Calculated properties

- TaNiGe in Pnma, No. 62, r2SCAN-relaxed structure, b < a < c: r²SCAN + SOC + Boltzmann transport with a constant mean free path (remark: the same calculation in r2SCAN missed its lab check; a component's sign depends on the scattering that is assumed) 295 K ordinary Hall coeff. (low field, B along a, − for electrons, + for holes) 4.13 ×10⁻¹⁰ m³/C, ordinary low-field Hall coefficient R_H for B ∥ b at 295 K (negative for electrons) 2.97 ×10⁻¹⁰ m³/C, low-field ordinary Hall coefficient R_H at 295 K for B ∥ c 0.223 ×10⁻¹⁰ m³/C, directionally averaged low-field Hall coefficient R_0 at T = 295 K 2.44 ×10⁻¹⁰ m³/C
- gas-phase reaction SiCl3(NEtMe) → SiCl3(NHMe) + C2H4: transition-state theory on r²SCAN-D4//PBE0-D3(BJ) (remark: not checked against measurements) base-10 logarithm of the high-pressure limiting rate constant (in s⁻¹) at 200 °C -17.7, base-10 logarithm of the high-pressure limiting rate constant (in s⁻¹) at 300 °C -12.2, base-10 logarithm of the high-pressure limiting rate constant (in s⁻¹) at 400 °C -8.3
- gas-phase reaction AgEt → AgH + C2H4: transition-state theory on r²SCAN-D4//PBE0-D3(BJ) (remark: not checked against measurements) base-10 logarithm of the high-pressure limiting rate constant (in s⁻¹) at 200 °C -12.3, base-10 logarithm of the high-pressure limiting rate constant (in s⁻¹) at 300 °C -7.8, base-10 logarithm of the high-pressure limiting rate constant (in s⁻¹) at 400 °C -4.7
- α-SnO in P4/nmm, interstitial Cl: r²SCAN+rVV10 with HSE06 band edges (remark: a lower state may be missing; this method missed its lab check) highest stable charge state 1 e, lowest stable charge state q 0.00 e
- Ge (Fd-3m) with Al on 3.12% of the Ge sites (1.4×10²¹ cm⁻³), periodic array of neutral dopants, at the undoped r2SCAN lattice, no spin-orbit coupling, conduction band edge taken at L: HSE06 on r²SCAN geometries (remark: not checked against measurements) depth of the Fermi level below the VBM 0.471 eV, E_CBM − E_F 1.186 eV
- amorphous InGaZnO4, Ga atom (bonded to 5 O at 1.90 to 2.00 Å), defect-free, quenched sample 2: r²SCAN with semicore states (remark: such values missed their lab check; a learned potential made the glass; the sign means little, as η is near 1) C_Q(⁷¹Ga) 10.8 MHz
- orthorhombic Pca2₁ ZrO2, monodomain (111) film at a biaxial strain of +1%, Voigt axes set with 1 on the long axis and 3 on the polarization vector counted from the fluorite structure: PBEsol (remark: not checked against measurements) elastic stiffness constant C44 79 GPa, elastic stiffness constant C55 77 GPa, elastic stiffness constant C66 114 GPa
- (101) surface of α-cristobalite SiO2 with a single-silanol density of 4.9 nm⁻², O atom (in a molecule with no bond to the surface; bonded to H and C; donating an H bond to O) of intact adsorbed CF3COOH, coverage 0.61 × 10¹⁴ cm⁻²: r²SCAN ΔSCF on r²SCAN+rVV10 geometries (remark: its lab check passed, but had no case like this) BE(O 1s) relative to E_vac of the surface prior to adsorption (single-line experimental calibration) 540.15 eV, ΔE_B(O 1s) relative to the substrate line 2.18 eV, initial-state component of the O 1s binding energy shift with respect to the substrate line 1.80 eV, O 1s final-state shift vs. the substrate line 0.38 eV
- reaction MoCp(CO)2(NO)(g) + 1/4 CH3CH(CH3)OH(g) → Mo(s) + 1/4 CH3C(CH3)O(g) + 11/8 CH2CHCCH(g) + 3/2 CO2(g) + 1/2 N2(g): rev-vdW-DF2 (remark: this method missed its lab check, putting depositions too far uphill) ΔE_el for the reaction 1.72 eV, reaction free energy at 200 °C with each gas at 1 bar -0.25 eV, reaction free energy at 300 °C with each gas at 1 bar -0.63 eV, reaction free energy at 400 °C with each gas at 1 bar -1.00 eV
- In-Ga-Zn oxide (amorphous, 2:1:2 metal atomic ratio), O atom (bonded to 1 In, 1 Ga and 1 Zn; 3.52 Å from the defect) at an O vacancy holding two H (charge +2; as one H on metal and a hydroxyl; the missing O was bonded to 2 In and 2 Zn; nearest metals In at 2.2 Å, In at 2.6 Å, Zn at 2.7 Å, Zn at 3.0 Å and In at 3.8 Å): r2SCAN (remark: not checked against measurements; a learned potential made the glass; the structure isn't a minimum in HSE06; without the cell's charged background, about 0.2 eV higher per unit of positive charge; with the core hole its sign may differ) initial-state O 1s core-level binding energy shift relative to the O average in the defect-free film -0.02 eV, O 1s binding energy shift in the initial-state approximation, relative to the same atom without the defect 0.17 eV
- beta-Si3N4 (0001) with 6.0 OH and 6.0 NH groups per nm², reaction Ru(PhEt)(Et-chd) → Ru(PhEt)* + Et-chd (Ru(PhEt)(Et-chd) = (1-ethyl-1,4-cyclohexadiene)(ethylbenzene)ruthenium), 1.50 nm² supercell: optB88-vdW//r²SCAN+rVV10 (remark: not checked against measurements; the slab has a lower form) reaction energy from the separated reactants to the separated products 2.08 eV
- Ca7Ni4Sn13 in P4/m, No. 83, r2SCAN-relaxed structure: HSE06 Fermi velocity averaged over the Fermi surface 4.84 ×10⁵ m/s
- vacuum-separated Hf0.5Zr0.5O2 (001) slab containing 4 cation layers and constructed from the monoclinic structure (space group P21/c), layered Hf/Zr ordering, 2 adsorbed H2O per face, 27 Å² surface cell: PBEsol on r²SCAN+rVV10 geometries (remark: not checked against measurements) total energy referenced to the bulk monoclinic (P21/c) crystal and isolated H2O molecules at T = 0 K -57.7 meV per cation, bulk energy difference ΔE, parent phase minus monoclinic (P21/c) phase 0.1 meV per cation
- gas-phase dissociative ionization e⁻ + MgMe(NH2) → MgMe + NH2⁺ + 2 e⁻: ωB97M-V//ωB97X-D3(BJ) (remark: not checked against measurements) thermodynamic threshold (T = 0 K) 14.78 eV
- Ce-substituted Pca2₁ ZrO2, 12.5% of cation sites, one Zr28Ce4O64 quasi-random supercell as a single-domain (111) film, equibiaxial strain of 0%, Voigt axes set with 1 on the long axis and 3 on the polarization vector counted from the fluorite structure: PBEsol (remark: not checked against measurements) elastic stiffness constant C11 339 GPa, elastic stiffness constant C22 367 GPa, elastic stiffness constant C33 362 GPa, elastic stiffness constant C23 133 GPa, elastic stiffness constant C13 118 GPa, elastic stiffness constant C12 141 GPa
- O vacancy in amorphous In–Ga–O with a cation ratio In:Ga of 1:1, number of atoms: 180, sample index: 7: HSE06 (relaxed in HSE06) + transition-state theory with r²SCAN prefactors (remark: a learned potential made the glass; not checked against measurements; corrected for the glass's own relaxation) log10 D (cm²/s) at 100 °C, E_F at the CBM, with trapping in charge state 0 -19.6, log10 D (cm²/s) at 200 °C, E_F at the CBM, with trapping in charge state 0 -16.1, log10 D (cm²/s) at 300 °C, E_F at the CBM, with trapping in charge state 0 -13.8, log10 D (cm²/s) at 400 °C, E_F at the CBM, with trapping in charge state 0 -12.2
- Sc interstitial in hydrogenated amorphous silicon carbonitride (a-SiCN:H, 39 at.% H), net charge +3, Fermi energy at midgap, cell average over ground-state sites: DD-PBE0 on r²SCAN geometries (remark: not checked against measurements; the glass is a bond-switching model; the glass settled further in some cells) incorporation energy relative to an isolated Sc atom -1.05 eV
- PdSi in Pnma, No. 62, slip along [100] on the (010) plane, slip between adjacent atomic layers 1.72 Å apart, cell setting with b < a < c: r2SCAN (remark: not checked against measurements) unstable SFE with out-of-plane relaxation only 1270 mJ/m², normalised shear displacement at the peak of the γ-line, out-of-plane relaxation only 0.31, ideal shear strength (atoms relaxed only normal to the slip plane) 13.61 GPa
- AlMe2Cl adsorbed on bare WC(0001), ending in W, coverage 1.14 per nm², reacted: split into AlC2H6 (on W) and Cl (on W), 1 Al-Cl bond opened: rev-vdW-DF2 (remark: the same calculation in r2SCAN+rVV10 missed its lab check; counts from the monomer, though the vapour can be largely dimers; other products may be lower) reactive chemisorption energy, gas-phase reference (negative = exothermic) -2.65 eV
- CuAl2 in I4/mcm, No. 140, Rh_Cu: PBEsol + defect scattering theory (remark: not checked against measurements) orientationally averaged specific residual resistivity (dilute limit) 3.32 μΩ cm per at.%
- gaseous SiEt2Cl⁺, singlet, cation of: chlorodiethylsilicon: ωB97X-D3(BJ) central atom–ligand distance d(Si–C) 1.825 Å, Si–Cl interatomic distance 1.972 Å, C–Si–C interatomic angle 124 °, θ(C–Si–Cl) 118 °
- reaction Ni(Cp)* → Ni* + (Cp)* on Si-terminated NiSi2(111): rev-vdW-DF2 nickel-carbon distance in the activated complex (bond being broken) 2.39 Å, rigid-slab imaginary frequency at the first-order saddle point, given as a positive number 97 1/cm, transition-state net Bader charge of the adsorbate -0.45 e, ZPE correction to E_a,fwd -0.04 eV
- Si4O5N2-covered Si(001), O atom (bonded to 2 Si at 1.63 to 1.65 Å with an angle of 120°; 5.2 Å from the defect's centre; 1.9 Å into the Si from the interface) at interstitial H (charge 0; spin moment 1 μB; 0.4 Å into the Si from the interface) in a stack: HSE06 (remark: one small model of the interface) ground-state intrinsic atomic orbital charge q_IAO of O -0.92 e
- amorphous In-Zn oxide (In:Zn = 1:5), O atom (bonded to 2 In and 2 Zn at 1.95 to 2.30 Å), defect-free, quenched sample 1: r²SCAN with semicore states (remark: such values missed their lab check; a learned potential made the glass) ¹⁷O NMR quadrupolar coupling parameter C_Q 2.50 MHz
- Hf0.5Zr0.5O2 (Pbcn, SG 60) with titanium at 6.25% of cation sites, lattice-matched to the polar phase's (001) plane under -3% biaxial strain, own minimum-energy orientation, cation disorder from a single Hf15Zr15Ti2O64 SQS: r²SCAN+rVV10 average Bader charge per Ti atom 2.38 e, average Bader charge per Hf atom 2.73 e, average Bader charge per Zr atom 2.70 e, average Bader charge per O atom -1.35 e
- gas-phase dissociative ionization e⁻ + YH(OMe)2 → Y(OMe)2⁺ + H + 2 e⁻: B2GP-PLYP-D3(BJ)//ωB97X-D3(BJ) (remark: not checked against measurements) thermodynamic threshold (T = 0 K) 8.27 eV
- amorphous In-Ga-Zn oxide (In:Ga:Zn = 1:1:2), In atom (neighbours O at 2.13, 2.16, 2.18 and 2.24 Å; nearest metal Zn at 3.23 Å; 1.96 Å from the defect) with the most spin in its sphere at an O vacancy (charge +1; the missing O was bonded to 2 In and 2 Zn; nearest metals Zn at 1.9 Å, In at 2.0 Å, In at 2.5 Å, Zn at 3.0 Å and Ga at 3.4 Å): HSE06 on r²SCAN geometries (remark: a learned potential made the glass; this form is never the stable one in HSE06) s-like net spin within the atom's PAW radius 0.117 electrons, atomic p spin population (PAW sphere) 0.076 electrons, d component of the site-projected spin magnetisation (PAW sphere) 0.010 electrons
- clean Ru(0001), benzaldehyde adsorbed, 1.01 nm² supercell: r²SCAN+rVV10 shortest distance from the molecule's C to the surface's Ru 2.13 Å, shortest distance from the molecule's O to the surface's Ru 2.17 Å, Δd_max(O–C)/d_0 upon adsorption 12 %, net molecular charge in the adsorbed state (Bader partitioning) -0.91 e
- gaseous GeHMeCl2, name: dichloro(methyl)germane: ωB97M-V//ωB97X-D3(BJ) chlorine 3p content of the orbital vacated by vertical electron removal 59 %, carbon 2p content of the orbital vacated by vertical electron removal 21 %, hydrogen 1s content of the orbital vacated by vertical electron removal 14 %, root-mean-square (RMS) radius of the orbital from which the electron is removed in vertical ionization 2.2 Å
- cubic AlP, Sb_Al, neutral charge state: r²SCAN + T-matrix and Boltzmann transport (remark: this method missed its lab check) critical defect concentration for a 10% drop in κ_L at 300 K 1.5e+18 per cm³, critical defect concentration for a 50% drop in κ_L at 300 K 2.8e+19 per cm³
- amorphous form of Ga2O3, O atom (bonded to 3 Ga; 2.43 Å from the defect) at interstitial H (charge -1; as H on metal; nearest metals Ga at 1.5 Å, Ga at 1.9 Å, Ga at 2.9 Å, Ga at 3.2 Å and Ga at 3.3 Å): HSE06 on r²SCAN geometries (remark: such values missed their lab check; a learned potential made the glass; usually not the lowest form at this charge) ¹⁷O NMR quadrupolar coupling parameter C_Q 4.03 MHz
- clean wurtzite ZnO(10-10) surface, ligand transfer O* + COF2 → O-COF* + F*, which hands F to a top Zn atom (originally bonded to 3 O), 1.34 nm² surface cell: r²SCAN+rVV10 fluorine-zinc distance in the transition-state geometry, for the bond that forms 2.10 Å, carbon-oxygen distance in the transition-state geometry, for the bond that forms 1.37 Å, interatomic C-F distance in the activated complex (bond cleaved by the reaction) 1.64 Å, lower bound on the imaginary-mode wavenumber of the transition state 151 1/cm